Simulation summary

| crystal | space group | system | method | remark | result |
|---|---|---|---|---|---|
| hcp cadmium metal | P6<sub>3</sub>/mmc, No. 194 | - | r2SCAN+SOC | - | density of states within about 0.2 eV of the Fermi energy 0.202 states/eV per atom; mean carrier speed at the Fermi energy 14.94 10⁵ m/s |
| Pd<sub>2</sub>ZrSrAs<sub>2</sub> | R3m, No. 160 | - | vdW-DF | - | density of states within about 0.2 eV of the Fermi energy 0.089 states/eV per atom |
| NbCa<sub>3</sub>CAs<sub>2</sub> | P-6m2, No. 187 | - | PW91 | - | density of states within about 0.2 eV of the Fermi energy 0.600 states/eV per atom |
| delta-niobium mononitride | - | - | rSCAN | - | density of states within about 0.2 eV of the Fermi energy 0.444 states/eV per atom; mean carrier speed at the Fermi energy 8.782 10⁵ m/s |
| Ba2TaTiO6 | Fm-3m | - | LDA (VWN) | - | density of states within about 0.2 eV of the Fermi energy 0.233 states/eV per atom |
| MoTi | R-3m, No. 166 | - | LDA | - | density of states within about 0.2 eV of the Fermi energy 1.165 states/eV per atom; relative energy E<sub>rel</sub> (reference: Cmme structure) 183.6 meV per atom |
| Ni4InGe | P-6m2 | - | BLYP | - | density of states within about 0.2 eV of the Fermi energy 0.619 states/eV per atom |
| ordered AgGa<sub>1.5</sub>Al<sub>1.5</sub> | P-4m2, No. 115 | - | PBE | - | density of states within about 0.2 eV of the Fermi energy 0.358 states/eV per atom |
| rock salt scandium antimonide | Fm-3m, No. 225 | - | AM05 | - | density of states within about 0.2 eV of the Fermi energy 0.186 states/eV per atom; mean carrier speed at the Fermi energy 6.914 10⁵ m/s |
| hafnium disilicide (HfSi<sub>2</sub>) | P6/mmm, No. 191 | - | optB88-vdW | - | density of states within about 0.2 eV of the Fermi energy 0.534 states/eV per atom; mean carrier speed at the Fermi energy 7.519 10⁵ m/s |
| PbSnO2Te | I4mm | - | rev-vdW-DF2 | - | density of states within about 0.2 eV of the Fermi energy 0.300 states/eV per atom |
| WC-type vanadium mononitride | P-6m2, No. 187 | - | PBEsol | doubtful | density of states within about 0.2 eV of the Fermi energy 0.156 states/eV per atom |
| hexagonal tungsten carbide | P-6m2, No. 187 | at a pressure of 4 GPa | PBEsol | - | density of states within about 0.2 eV of the Fermi energy 0.145 states/eV per atom; directionally averaged bare plasma frequency 3.390 eV; free-carrier plasma energy in the ab plane 3.407 eV; ħω_p,c 3.357 eV; ρ<sub>0λ</sub> averaged over transport directions 24.22 10⁻¹⁶ Ω m²; product of resistivity and electron mean free path in the ab plane 23.19 10⁻¹⁶ Ω m² |
| RuSi<sub>2</sub> | Fm-3m, No. 225 | using the NiSi<sub>2</sub> cell parameters | PBE | - | density of states within about 0.2 eV of the Fermi energy 0.643 states/eV per atom; mean carrier speed at the Fermi energy 6.161 10⁵ m/s |
| NbScS<sub>4</sub> | P2/m, No. 10 | +1.5% (100) biaxial strain | PBEsol | - | density of states within about 0.2 eV of the Fermi energy 0.130 states/eV per atom |
| antiperovskite AlLa<sub>3</sub>C | - | [110], [001] shear strain component = +3.6% | r2SCAN+rVV10 | - | density of states within about 0.2 eV of the Fermi energy 0.615 states/eV per atom; E<sub>strained</sub> − E<sub>unstrained</sub> 4.174 meV per atom; shearing stress (τ) 1.332 GPa |